Crystal	Symmetry	Case	Theory	Remark	Result
monoclinic Mg₅HfAu₆ (100)	#12	thickness t = 20.9 Å	HSE06	-	work function 4.11 eV
Hg3As2Cl2	P-1	-	HSE06+D3	doubtful: two programs disagree under rev-vdW-DF2	lattice constant a 4.444 Å
hexagonal Mo₄Co₃	#191	-	r2SCAN	-	lattice constant a 4.729 Å; lattice constant c 4.738 Å; density 10.14 g/cm³; mean distance to the nearest neighbour 2.455 Å; mean distance from Mo to its 14 nearest neighbours 2.782 Å
hexagonal CoCu₂	#187	-	r2SCAN	-	density of states within about 0.2 eV of the Fermi level 0.475 states/eV per atom; spin polarisation near the Fermi level -36.76 %; largest spin moment on one atom 1.940 μB